In5Ga2Bi5 (C2/m) by r2SCAN+rVV10 -> In 5s contribution to N(E_F) in states per eV per In atom 0.12, In 5p contribution to N(E_F) in states per eV per In atom 0.25, Ga 4s contribution to N(E_F) in states per eV per Ga atom 0.11, Ga 4p contribution to N(E_F) in states per eV per Ga atom 0.29, Bi 6s contribution to N(E_F) in states per eV per Bi atom 0.035, Bi 6p contribution to N(E_F) in states per eV per Bi atom 0.42
ScCu2Ga2 (Immm) by r²SCAN -> E_form -0.38 eV atom⁻¹
Y3Ir4Sn4 (Immm) by r²SCAN -> intraband plasma frequency 3.23 eV, v_F,rms 4.12 ×10⁵ m/s, product of electrical resistivity ρ and carrier mean free path λ 21.3 ×10⁻¹⁶ Ω m², smallest principal plasma frequency 2.27 eV, maximum plasma frequency 4.30 eV, resistivity × MFP along the best axis 12.2 ×10⁻¹⁶ Ω m²
BaRh2Si2 (I4/mmm) by r²SCAN -> volume-normalized absorption cross section of a small nanosphere in water (400–700 nm) 19 μm²/μm³, volume-normalized absorption cross section of a small nanosphere in water (700–1350 nm) 6.4 μm²/μm³
SrCaMgSbP (Cmc21) by r2SCAN+rVV10 -> a-axis electron effective mass 0.17 mₑ, m_e*[001] 1.0 mₑ, electron effective mass m_e* along the b direction 1.2 mₑ
tetragonal Mg2Ir5SnB2 (P4/mbm) by r²SCAN -> CIE L* 75, CIELAB a* -4, b* 2, C* 5
orthorhombic C13H9MnNO5 (Imma) by HSE06 -> calculated energy band gap 2.93 eV
rhombohedral ZnSc2GeO6 (R3) by r2SCAN shifted to the HSE06 gap -> refractive index perpendicular to the c axis at 589 nm 2.03, RI at 589 nm (along c) 1.99
cubic ScPd6Cu (Fm-3m) by r²SCAN -> imaginary part of the interband dielectric function at 0.5 eV 68, imaginary part of the interband dielectric function at 0.75 eV 31, imaginary part of the interband dielectric function at 1 eV 31, imaginary part of the interband dielectric function at 1.25 eV 27, imaginary part of the interband dielectric function at 1.5 eV 21, imaginary part of the interband dielectric function at 2 eV 20
CsVMoF6 (Imma) by r2SCAN+U -> avg. spin mag. moment per V (own + induced) 3 μ_B, avg. spin mag. moment per Mo (own + induced) 3 μ_B
monoclinic Ba2Ru2Ge2N (C2/m) by r²SCAN -> 450 nm reflectance 42 %, 550 nm reflectance 39 %, 633 nm reflectance 42 %, 650 nm reflectance 42 %
La2Pd4AuGa3 (P-4m2) by r²SCAN -> lanthanum electric field gradient (V_zz) -3.74 ×10²¹ V/m², EFG asymmetry parameter η at the La site 0.48, size of the La NMR quadrupolar coupling C_Q 18.7 MHz, highest La NQR frequency 3.90 MHz
tetragonal K2NaTaTe4 (I-42m) by HSE06 -> calculated minimum vertical gap between the valence and conduction bands 1.71 eV, calculated energy gap including spin-orbit interaction 1.54 eV, calculated minimum direct band gap with spin-orbit coupling 1.54 eV
CaNi4Cu (P-6m2) by r²SCAN -> average atomic basin volume of calcium from Bader analysis 12.3 Å^3, average atomic basin volume of nickel from Bader analysis 14.0 Å^3, average atomic basin volume of copper from Bader analysis 13.1 Å^3
Mn2PtBr8 (C2/m) by r2SCAN+U+rVV10 -> average electron effective mass 13.00 mₑ
tetragonal Cu9Fe9S16 (P-42m) by r²SCAN -> unscreened Drude plasma energy 0.47 eV, smallest principal value of unscreened ħω_p 0.26 eV, lowest plasmon energy 19.26 eV, solar absorptivity of the opaque material 58 %, light transmittance τ_v of a 10 nm layer 30 %, energy width ΔE of the hyperbolic window 0.00 eV
hexagonal MnMoSe4 (P-6m2) by r2SCAN+rVV10 -> bulk modulus divided by modulus of rigidity 1.60, longitudinal speed of sound 3.49 km/s, transverse wave speed c_T 2.04 km/s, average elastic wave velocity v_m 2.26 km/s, θ_Debye 245 K, minimum lattice thermal conductivity 0.56 W/m-K
rhombohedral Na4TbY3Te8 (R-3m) by r2SCAN+rVV10 -> average electron effective mass 0.47 mₑ
Ti3CoAu (Cmcm) by r²SCAN -> Ti 3d contribution to N(E_F) in states per eV per Ti atom 0.84, Co 3d contribution to N(E_F) in states per eV per Co atom 0.31, Au 5d contribution to N(E_F) in states per eV per Au atom 0.12
chalcopyrite CdSiAs2 (I-42d) by r²SCAN -> VB1–VB2 splitting 0.21 eV
orthorhombic Y4SnS2 (Cmcm) by r2SCAN+rVV10 -> unscreened Drude plasma energy 2.35 eV, smallest principal value of unscreened ħω_p 1.83 eV, lowest plasmon energy 15.08 eV, solar absorptivity of the opaque material 54 %, light transmittance τ_v of a 10 nm layer 39 %, energy width ΔE of the hyperbolic window 0.00 eV
trigonal Fr2Ga2Sb2O7 (P-3m1) by r²SCAN -> number of electrons in occupied 4s states per Ga atom 0.5, centre of gravity of the occupied Ga 4s states with respect to the top of the valence band -5.45 eV, number of electrons in occupied 4p states per Ga atom 0.8, centre of gravity of the occupied Ga 4p states with respect to the top of the valence band -3.12 eV, number of electrons in occupied 5s states per Sb atom 1.4, centre of gravity of the occupied Sb 5s states with respect to the top of the valence band -5.60 eV
Hf2ZrB6 (P6/mmm) by r²SCAN -> hafnium electric field gradient (V_zz) 10.5 ×10²¹ V/m², EFG asymmetry parameter η at the Hf site 0.00, size of the Hf NMR quadrupolar coupling C_Q 852 MHz, highest Hf NQR frequency 183 MHz, zirconium electric field gradient (V_zz) 4.17 ×10²¹ V/m², EFG asymmetry parameter η at the Zr site 0.00
orthorhombic Sr4Au3Al (Pmm2) by r²SCAN (remark: metallic, and in good metals electrons carry most of the heat) -> bulk modulus divided by modulus of rigidity 2.55, longitudinal speed of sound 2.91 km/s, transverse wave speed c_T 1.48 km/s, average elastic wave velocity v_m 1.66 km/s, θ_Debye 158 K, minimum lattice thermal conductivity 0.33 W/m-K